CoPt2Ni9 (P-3m1, no. 164) by PBEsol -> electronic density of states near the Fermi level (within about 0.4 eV) 1.436 states/eV per atom, electron spin polarization in an energy window around EF -58.38 %, G_Hill 104.6 GPa, polycrystalline Young's modulus (Hill) 273.8 GPa, frequency of the highest optical mode at Γ in the computed cell 287.5 cm^-1, largest atomic spin magnetic moment 1.881 μB